Calculated properties

* orthorhombic TiMg2O4 [Imma, no. 74]: DFT-r2SCAN electron band mass 1.71 m_e
* monoclinic AlAgSe2O8 [C2/m, no. 12]: HLE17 electron band mass 0.62 m_e